Simulation summary

Crystal	Symmetry	Case	measured	Functional	Remark	VBM depth below vacuum [eV]
GeSi3	Imm2	(010) surface, 19.2 Å film, hydrogen-capped	-	DFT (PBEsol)	-	4.3
Mg₂Zn₃Te₅	#160	(010) face, film 4.4 angstroms in thickness	-	DFT (PBEsol)	-	5.6
CaMgO₄	#14	(001) face, film 5.2 angstroms in thickness	-	DFT (PBEsol)	-	4.7
GaAlO₃	#148	(112̄0) face, film 4.9 angstroms in thickness	-	PBE+D3(BJ)	-	6.9
In2GaSb2As	Imm2	(100) surface, 8.8 Å film	-	DFT-LDA	-	4.7
SnSi₃	#156	(112̄0) face, 8.0 Å thick hydrogen-passivated film	-	DFT (PBE)	-	4.8
In₃Ga₂As₄Sb	#44	(100) face, film 8.5 angstroms in thickness	-	PBE+D3(BJ)	-	4.7
α-PbO2-type SnO₂	-	(010) face, film 8.7 angstroms in thickness	SnO2 (P42/mnm): ionisation energy = 8.6 eV	revPBE+D3(BJ)	-	7.1
InSb	-	(110) film, about 9 Å thick	-	DFT-LDA	-	4.7
orthorhombic tridymite (SiO₂)	#20	(110) face, film 13.2 angstroms in thickness	SiO2 (amorphous): ionisation energy = 9.4 eV	DFT (PBE)	-	6.5
Si₂GeSn	#160	(112̄0) face, 6.2 Å thick hydrogen-passivated film	-	DFT (PBE)	-	4.8
β-RuP₄	-	(001) face, film 11.6 angstroms in thickness	-	DFT (PBEsol)	-	5.0
In3P2As	Imm2	(100) surface, 4.2 Å film	-	DFT-LDA	-	5.4
Ge₂SSe	-	two-dimensional crystal	-	DFT (PBE)	-	4.3
wurtzite CdSe	P63mc	(11-20) surface, 6.5 Å film	CdSe (wurtzite, P63mc): ionisation energy = 6.62 eV (photothreshold)	HSE06@PBE	-	6.4
HfGeO₄	#65	(010) face, film 10.0 angstroms in thickness	-	DFT (PBE)	-	6.9
SnGeSeTe	#6	two-dimensional crystal, 1 ML	-	DFT-LDA	doubtful	4.1
ZnSn₃O₄	#107	two-dimensional crystal, N = 3 layers	-	DFT-LDA	doubtful	5.1
InAl2P2As	P3m1	(11-20) surface, 6.0 Å film	-	DFT-LDA	-	5.7
CdZnSe₂	#156	(112̄0) face, film 6.2 angstroms in thickness	-	PBEsol+D3(BJ)	-	5.9
Tl₃AsSe₃	#160	(112̄0) face, film 4.9 angstroms in thickness	-	DFT (PBEsol)	-	4.6
BiInTe3	C2/m	sheet, 2 layers	-	PBE+D3(BJ)	doubtful: the cells may differ in a second way, such as a distortion that only some of them made, so their differences needn't come from the stated change	5.2
Ga₄AlP₂As₃	#160	(112̄0) face, film 3.9 angstroms in thickness	-	DFT (PBEsol)	-	5.4
zinc-blende CuBr	-	(110) face, film 6.1 angstroms in thickness	-	revPBE	-	4.6
ScAlN₂	#33	(010) face, film 13.7 angstroms in thickness	-	r²SCAN+rVV10	-	4.8
ZnCd₂Se₂Te	#156	(112̄0) face, film 6.6 angstroms in thickness	-	HSE06@PBE	-	6.0
GaAlNAs	#160	(112̄0) face, film 7.2 angstroms in thickness	-	DFT (PBE)	-	5.0
chalcopyrite CuGaTe2	I-42d	(110) surface, 6.4 Å film	-	DFT (PBEsol)	-	4.9
TiSiO₄	#65	(010) face, film 6.2 angstroms in thickness	-	DFT-LDA	-	8.0
LiBeAs	#129	(100) face, film 11.3 angstroms in thickness	-	HSE06@PBE	-	4.5
HfO₂	-	thin film exposing the (100) face, approximately 10 Å thick, with S on the outermost O sites	-	HSE06@PBE	-	7.2
InAlP₂	#31	(100) face, film 6.0 angstroms in thickness	-	r2SCAN meta-GGA	-	5.7